Simulation summary

TiN(111) with θ(O) = 1 at the next N sites and θ(H) = 1/3 on top of the O, reaction C5H13O3Si* + H2O → C5H14O3Si + OH* at a full inhibitor layer of trimethoxy(propyl)silane (bound by Si(nPr)(OMe)3 + H* → SiC5H13O2* + CH4O; 1.8 per nm²), slab cell with a surface area of 1.62 nm²
functional: RPBE//r²SCAN+rVV10
remark: r2SCAN+rVV10 missed its lab check on layers' densities and losses; a higher saddle may lie on the way
ΔE‡ (from the adsorbed state): 2.12 eV
transition-state energy relative to the separated reactants: 1.86 eV

AlN(0001), with NH2 on three in four of the top Al atoms and NH3 on the rest, carrying the product of Mo(C6H6)2 → Mo(C6H6)* + C6H6, reaction Mo(C6H6)* + H2 → Mo(H2)* + C6H6 (with the co-reactant's H-H bond parted), slab cell with a surface area of 1.00 nm²
functional: optB88-vdW//r²SCAN+rVV10
remark: not checked against measurements; a lower path may exist; from a constrained structure, not a true saddle; its electronic state is in doubt; the polar slab has an unscreened field; the precursor's own reaction is doubtful
ΔE‡ (from the adsorbed state): 1.46 eV
transition-state energy relative to the separated reactants: 1.38 eV

amorphous Al2O3 (7.2 OH·nm⁻²) following chemisorption of Ru(chd)(CO)3 as Ru(chd)(CO)2* + CO, reaction Ru(chd)(CO)2* + H2 → Ru(chd)(CO)(H2)* + CO, slab cell with a surface area of 1.11 nm²
functional: HSE06-D3(BJ)//r²SCAN+rVV10
remark: not checked against measurements; one patch of a glass that a learned potential made; the ligand could probably leave far faster unaided; the slab has a lower form
ΔE‡ (from the adsorbed state): 1.85 eV
transition-state energy relative to the separated reactants: 1.73 eV

bare (0001) face of cobalt, reaction Mo(PhEt)2 → Mo(PhEt)* + PhEt* (Mo(PhEt)2 = bis(ethylbenzene)molybdenum), slab cell with a surface area of 1.47 nm²
functional: RPBE//r²SCAN+rVV10
remark: r2SCAN+rVV10 missed its lab check on barriers; from a constrained structure, not a true saddle; the adsorbed molecule has a nearly broken bond
ΔE‡ (from the adsorbed state): -0.18 eV